{"formula": "ScMgCuAg", "sg": "F-43m", "xc": "r²SCAN", "shear modulus G [GPa]": 35.6, "E-modulus [GPa]": 93.5, "lateral contraction ratio ν": 0.31, "crystallographic density D_x [g cm⁻³]": 5.71, "bulk modulus [GPa]": 83.9, "universal anisotropic index": 0.90}
{"formula": "KRa2IO6", "sg": "Fm-3m", "xc": "r²SCAN", "d_NN(I–O) [Å]": 1.88, "d_NN(K–O) [Å]": 2.49, "d_NN(Ra–O) [Å]": 3.11}
{"formula": "Hf4VIr3", "sg": "I4/mmm", "xc": "r²SCAN", "D(E_F) with spin-orbit interaction [per eV per atom]": 0.60, "cohesive energy E_c including the spin-orbit interaction [eV/atom]": 6.79}
{"formula": "NaICl2", "sg": "R-3m", "xc": "r2SCAN+rVV10 shifted to the HSE06 gap", "RI (long-wavelength limit)": 1.87, "electronic dielectric constant": 3.51, "n at 589 nm": 1.95, "zero-frequency electronic birefringence Δn(0)": 0.702, "birefringence at 589 nm": 0.824, "absorption threshold for vertical transitions at α = 1 μm⁻¹ [eV]": 3.25}
{"formula": "Ga3Al8", "sg": "C2/m", "xc": "r²SCAN", "Im ε_inter at ħω = 3 eV": 6.1, "Im ε_inter at ħω = 5 eV": 1.2}
{"formula": "Rb2Cd2(SO4)3", "sg": "P213", "xc": "r²SCAN", "K/G": 1.68, "longitudinal speed of sound [km s⁻¹]": 4.07, "v_t [km s⁻¹]": 2.35, "Debye sound velocity v_D [km s⁻¹]": 2.60, "Debye temperature [K]": 316, "minimum lattice thermal conductivity κ_min [W/(m·K)]": 0.81}
{"formula": "NaH2PO4·H2O", "sg": "Pna21", "xc": "r²SCAN", "bulk modulus B [GPa]": 35}
{"formula": "Ca12Cu6In", "sg": "Im-3", "xc": "r²SCAN", "avg. Bader charge (Ca) [e]": 1.20, "avg. Bader charge (Cu) [e]": -1.77, "avg. Bader charge (In) [e]": -3.04}
{"formula": "BaMgH4", "sg": "Cmcm", "xc": "r²SCAN", "elastic modulus c11 [GPa]": 79.7, "elastic modulus c12 [GPa]": 4.3, "elastic modulus c13 [GPa]": 31.7, "elastic modulus c22 [GPa]": 81.5, "elastic modulus c23 [GPa]": 6.2, "elastic modulus c33 [GPa]": 95.1}
{"formula": "Cu6ScO8", "sg": "Fm-3m", "xc": "r²SCAN", "DOS(E_F) [per eV per atom]": 0.10}
{"formula": "Cs2RuTe3O12", "sg": "R-3m", "xc": "r²SCAN", "magnitude of the Ru quadrupole coupling constant [MHz]": 171, "max. NQR freq. (Ru) [MHz]": 51.3, "principal EFG component V_zz at the Te site [×10²¹ V/m²]": -16.9, "EFG asymmetry (Te)": 0.20}
{"formula": "Na2SrV4O12", "sg": "P4/nbm", "xc": "r²SCAN", "mean Bader basin volume V_Bader of Na [Å^3]": 8.9, "mean Bader basin volume V_Bader of Sr [Å^3]": 16.3, "mean Bader basin volume V_Bader of V [Å^3]": 7.6, "mean Bader basin volume V_Bader of O [Å^3]": 17.4}